DFT results

[r2SCAN+rVV10] clean (0001) surface of ruthenium, bis(cyclopentadienyl)ruthenium adsorbed on a full inhibitor layer of (dimethylamino)trimethylsilane (bound by SiMe3(NMe2) → SiC5H14N* + ½ H2; 1.9 per nm²), less one molecule per cell,, 1.57 nm² surface unit cell: closest C···Ru contact, C of the molecule to Ru of the surface = 2.45 Å, precursor Ru height above the top non-hydrogen atom of the undisturbed layer = -0.3 Å, Bader charge of the adsorbate = -0.04 e